Computed values

| Compound | Symmetry | Functional | Remark | E_form [eV/atom] |
|---|---|---|---|---|
| Ti2CoPt2Si4 | #164 | WC | doubtful: it includes the strain energy of another functional's geometry | -0.68 |
| Mg2Sc2MnS6 | C2/m | rSCAN | doubtful: it includes the strain energy of another functional's geometry | -1.80 |
| Cd3Sn2SeTe4 | #44 | DFT (PBEsol) | - | -0.31 |
| Ga3Al2N3As2 | #8 | r2SCAN meta-GGA | - | -0.56 |
| Pt2NiCoAl6 | #156 | optB88-vdW | doubtful: it includes the strain energy of another functional's geometry | -0.78 |
| BePb3S4 | #215 | PET-MAD-S 1.6 (machine-learned potential) | - | -0.55 |
| ordered Ba0.25Ca0.75O | #65 | HSE06 hybrid DFT | - | -2.83 |
| TiAg3 | #129 | DFT-LDA | doubtful: it includes the strain energy of another functional's geometry | -0.02 |
| FeCuNi5 | #44 | SevenNet-0 (machine-learned potential) | - | 0.02 |
| LaMn3O4 | #223 | HSE06 hybrid DFT | - | -2.01 |
| Sc6O6SeS2 | #162 | r2SCAN meta-GGA | - | -3.31 |
| Au2Ag2Ga | #15 | SG4 | - | -0.11 |